DFT results

compound, space group, functional, result
Li2TeO3, No. 2, r²SCAN+rVV10, Te–O nearest-neighbor distance 1.86 Å; Li–O nearest-neighbor distance 1.92 Å
RhCu2Zn5, No. 139, r2SCAN, Cu–Zn nearest-neighbor distance 2.53 Å; Rh–Zn nearest-neighbor distance 2.66 Å; nearest-neighbour Zn–Zn distance 2.66 Å
Ca2Cu4GaSn3, P-4m2, r2SCAN, Cu–Sn nearest-neighbor distance 2.55 Å; Cu–Ga nearest-neighbor distance 2.57 Å; Ca–Sn nearest-neighbor distance 3.29 Å
Ba8As3PI4, No. 166, r²SCAN+rVV10, Ba–P nearest-neighbor distance 3.21 Å; Ba–As nearest-neighbor distance 3.24 Å; Ba–I nearest-neighbor distance 3.68 Å
Yb2YSbO6, No. 14, r2SCAN, Sb–O nearest-neighbor distance 2.01 Å; Y–O nearest-neighbor distance 2.24 Å; Yb–O nearest-neighbor distance 2.31 Å
SnTaSe2, No. 5, r2SCAN, Ta–Se nearest-neighbor distance 2.55 Å; Sn–Se nearest-neighbor distance 2.88 Å
Ag2AuGaF6, No. 12, r2SCAN, Ga–F nearest-neighbor distance 1.87 Å; Au–F nearest-neighbor distance 2.02 Å; Ag–F nearest-neighbor distance 2.31 Å
Sr2Eu2SnF10, No. 139, r2SCAN, Eu–F nearest-neighbor distance 2.50 Å; Sr–F nearest-neighbor distance 2.51 Å; Sn–F nearest-neighbor distance 2.53 Å